First-principles data

r²SCAN run on titanium nitride (Fm3̄m), in biaxial tension in (110), equal strains in the plane, free along its normal (remark: run without spin, though a magnetic state lies lower at the highest stress) finished: bond distance r_Ti–N (bond with the largest elongation, ε_biaxial = 0%) = 2.116 Å, bond distance r_Ti–N (bond with the largest elongation, ε_biaxial = 0.8%) = 2.133 Å, bond distance r_Ti–N (bond with the largest elongation, ε_biaxial = 2%) = 2.158 Å, bond distance r_Ti–N (bond with the largest elongation, ε_biaxial = 4%) = 2.200 Å, bond distance r_Ti–N (bond with the largest elongation, ε_biaxial = 6%) = 2.243 Å, bond distance r_Ti–N (bond with the largest elongation, ε_biaxial = 8%) = 2.285 Å